$\mathrm{Hf_{Ti}}^{×}$ (site 2 of 2) in hafnium titanium tungsten silicide (HfTi$_2$WSi$_8$) [#6] (24-site supercell) was studied in DFT-LDA, where its density of states within about 0.4 eV of the Fermi level equals 0.388 states/eV per atom.
Within PET-OMat-S (machine-learned potential), the (100) surface of O$_2$Ti-II [#60] (9.1 Å slab) is found to have a surface energy of 1.09 J/m². Measurements on O2Ti (rutile, P42/mnm) find a mean surface energy of 2.2 J/m² (surface enthalpy).
scandium aluminum indium oxide (ScAl$_2$InO$_6$) [#146] was studied in MACE-MPA-0+D3(BJ) (machine-learned potential), where its shear modulus (Hill average) equals 94.08 GPa, its Young's modulus (Hill average) equals 243.5 GPa, its elastic constant C11 equals 352.2 GPa, its elastic constant C12 equals 157.1 GPa, its elastic constant C13 equals 120.0 GPa and its elastic constant C33 equals 290.7 GPa.
$\mathrm{Ni_{Li}}$ (site 2 of 2) in lithium iron fluoride (Li$_3$FeF$_6$) [#162] (1 of 9 replaced) was studied in DFT-LDA, where its net spin moment of the cell equals 16 μB and its largest spin moment on one atom equals 3.759 μB.
A sheet of WMoTe2Se2 was studied in DFT-LDA, where its computed band gap equals 1.32 eV.
Within DFT (PBE), gallium sulfide (Ga$_2$S$_3$) [#167] is found to have a lattice constant a of 6.210 Å, a lattice constant c of 16.82 Å, a density of 4.180 g/cm³, a mean distance to the nearest neighbour of 2.415 Å and a shortest distance between two atoms of 2.415 Å. In experiments on Ga2S3 (Cc), the density is 3.65 g/cm³ (298 K).
the Fe-Cu-Al compound FeCu$_4$Al$_5$ [#123] was studied in DFT (PBEsol), where its lowest optical phonon at the zone centre (negative if imaginary) equals 84.75 cm⁻¹.
Within DFT (PBEsol), the (110) surface of Cl$_3$HRb$_4$ [#123] (9.7 Å slab) is found to have an electron affinity of 0.94 eV.
The (110) surface of titanium tantalum niobium carbide (TiTaNbC$_3$) [#107] (8.9 Å slab) was studied in DFT (PBE), where its mean distance to the nearest neighbour equals 2.121 Å, its distance between the film's outermost nuclei equals 6.749 Å and its shortest distance between two atoms equals 2.045 Å.
Within PET-OMat-S (machine-learned potential), lanthanum titanium germanide (LaTiGe$_2$) [#63] is found to have a formation energy of -0.69 eV per atom.
Within DFT-LDA, a 2D form of hafnium platinum sulfide (HfPtS$_4$) [#10] (3 monolayers) is found to have an ionization potential of 6.20 eV.
Within optB86b-vdW, the (100) surface of Ge$_2$HfSi$_2$Ti [#5] (8.8 Å slab) (remark: doubtful: it includes the strain energy of another functional's geometry) is found to have a surface energy of 1.75 J/m².
Within DFT (PBEsol), the (010) surface of hafnium titanium oxide (HfTiO$_4$) [#7] (4.9 Å slab) is found to have a mean distance to the nearest neighbour of 1.899 Å, a distance between the film's outermost nuclei of 4.162 Å and a shortest distance between two atoms of 1.816 Å.
Within DFT (PBEsol), a sheet of SnGeSe2 [Pmc21] (2 layers) is found to have a computed smallest direct gap of 0.875 eV.
A sheet of SnGeSb4Se8 [Cm] (2 layers) was studied in PBE+D3(BJ) (remark: doubtful), where its work function equals 5.46 eV.
Within DFT (PBEsol), the (001) surface of B1 CTi (10.7 Å slab) is found to have a density of states within about 0.2 eV of the Fermi level of 0.162 states/eV per atom.